Calculated properties

compound; symmetry; case; theory; remark; formation energy [eV/atom]
monoclinic Ca₃Li₄In₂ intermetallic; C2/m; -; DFT-PBEsol; -; -0.3
rhombohedral Pb₄N₂HCl; R-3m; -; PET-OMAD-S (machine-learned potential); -; 0.2
tetragonal Sr₄CuAuBi₂ intermetallic; P4/mmm; -; DFT (r2SCAN); -; -0.8
Pt3MoSe6Te2; Pmm2; -; DFT (LDA); doubtful: it includes the strain energy of another functional's geometry; -0.1
Sr3PbCu2O6; P-1; P-1 order with 44% unlike pairs; SCAN+rVV10; doubtful: it includes the strain energy of another functional's geometry; -2.1
hexagonal manganese chromium boride (MnCrB₄); P6/mmm; -; RPA@PBEsol; doubtful: it includes the strain energy of another functional's geometry; -0.3
orthorhombic TiSiO₄; Cmmm; -; DFT-PBEsol; -; -2.9
monoclinic Ge₃PbC₄; Pm; -; vdW-DF2; doubtful: it includes the strain energy of another functional's geometry; 0.9
trigonal lead zinc bismuth hydride (PbZnBiH); P3m1; -; hybrid DFT (HSE06); doubtful: it includes the strain energy of another functional's geometry; 0.2
orthorhombic magnesium tantalum sulfide (MgTa₂S₄); Pnnm; -; DFT-PBEsol; -; -1.3
orthorhombic iron cobalt boride (FeCo₂B); Pnma; -; SOGGA; doubtful: it includes the strain energy of another functional's geometry; -0.3
cubic VPb intermetallic; P2₁3; -; DFT-PBEsol; doubtful: two programs disagree under PBEsol; 0.5
trigonal Mo₃Co₄Sn₂ intermetallic; P-3m1; -; PET-OMat-S (machine-learned potential); -; 0.2
orthorhombic ZrNbAg₆ intermetallic; Amm2; -; PET-MAD-S 1.6 (machine-learned potential); -; 0.2
MgCr5S8; F-43m; -; DFT (r2SCAN); doubtful: it includes the strain energy of another functional's geometry; -1.1
hexagonal RuAl₅Cu₂ intermetallic; P-6m2; -; GAM; doubtful: it includes the strain energy of another functional's geometry; 0.1
triclinic Rb₂Sb₂SSe₃; P1; -; DFT-PBEsol; -; -0.7
hexagonal hafnium tantalum aluminum carbide (Hf₃TaAl₂C₂); P-6m2; -; DFT (r2SCAN); -; -0.8
MnFeGe; Pmmn; -; optB88-vdW; doubtful: it includes the strain energy of another functional's geometry; 0.0
tetragonal Zr₂WAl₂ intermetallic; P4/mbm; -; PET-MAD-S 1.6 (machine-learned potential); -; -0.3
tetragonal lead cadmium tin telluride (PbCdSn₂Te₄); I4/mmm; -; SCAN; doubtful: it includes the strain energy of another functional's geometry; -0.3
rhombohedral sodium iron ruthenium selenide (Na₂FeRuSe₆); R-3; -; DFT (r2SCAN); doubtful: it includes the strain energy of another functional's geometry; -0.3
monoclinic tin chromium selenide (Sn₂Cr₃Se₈); C2/m; -; DFT-PBEsol; -; -0.4
orthorhombic Ir₃PdNi₄ intermetallic; Pmm2; -; hybrid DFT (HSE06); doubtful: it includes the strain energy of another functional's geometry; 0.2
tetragonal VSiSe; P4/nmm; -; DFT (LDA); doubtful: it includes the strain energy of another functional's geometry; -0.5
hexagonal Cs₄RbKBi₂ intermetallic; P-6; -; DFT (r2SCAN); -; -0.5
monoclinic Hg₃AsCl₃; Pm; -; DFT-PBEsol; -; -0.4
Sr2Mn2CP2; C2/m; -; DFT (r2SCAN); -; -0.6
hexagonal tungsten chromium nitride (W₂Cr₃N₅); P-6m2; -; PET-OMat-S (machine-learned potential); -; -0.4
tetragonal Ni₈Cd intermetallic; I4/mmm; -; DFT (r2SCAN); -; 0.1
hexagonal praseodymium nickel phosphide (PrNiP); P6₃/mmc; -; DFT-PBE; -; -1.1
Hf3Fe; Pm-3n; -; AM05; not the ground state; 0.1